According to PET-OMAD-S (machine-learned potential), monoclinic Mo₃Ti₃C₅ (Cm) has a volume per atom of 10.8 A^3/atom. At the DFT-r2SCAN level, orthorhombic Na₅In₃O₄ (Pmm2) shows a unit cell dimension a of 3.502 angstrom, a b of 7.609 angstrom, a unit-cell parameter c of 8.023 angstrom, a ρ of 4.066 g/cm^3, a mean nearest-neighbour distance of 2.243 angstrom and a shortest center-to-vertex distance in the In coordination polyhedron of 2.138 angstrom.